Calculated properties

Crystal, Symmetry, Case, Method, Remark, Isotropic hyperfine parameter a(⁹³Nb) [MHz]
monoclinic hafnium oxide, "P2_1/c, No. 14", "Nb–H defect pair (Nb_Hf–H_i), charge +1, spin 1/2, about C1 symmetry, nucleus: Nb with 7 O at 2.05 to 2.20 Å and 1 H at 2.33 Å, part of the defect and with the most spin", DD-PBE0 on HSE06 geometries, "transition-metal guests' couplings missed their lab check; much of the isotropic part may be the PAW potential's error; the PAW potential put a test molecule's isotropic part far off; the orbital term is left out, and may be large", -254